Calculated properties

tetragonal HfNbO₄(110) surface (I4₁md, #109), terminated by 2 O, with HfNb beneath by r2SCAN => surface formation energy 1.22 J/m2
HfSe3 (P21/m), Sb on Se's site, site 2e at 0.61 0.25 0.83 by r²SCAN+rVV10 with HSE06 band edges => PL FWHM (300 K, hole capture, initial charge -1) 0.24 eV